Simulation summary

formula	case	method	normal kinetic energy of the Mg atom at 44.31 fs [eV]	normal kinetic energy of the Mg atom at 53.59 fs [eV]	normal kinetic energy of the Mg atom at 66.15 fs [eV]	normal kinetic energy of the Mg atom at 80.01 fs [eV]	normal kinetic energy of the Mg atom at 92.56 fs [eV]
MgO(100) slab, bare before O was replaced by 2 F at 11.4 per nm²	recoil ejection of Mg from the surface, Mg sitting 0.45 Å below the top atom, 5-fold coordinated to substrate F, one run after a 15.9 eV kick straight out along the normal, lateral cell area 1.41 nm², 0 K	r2SCAN molecular dynamics	3.24	2.55	2.01	1.67	1.42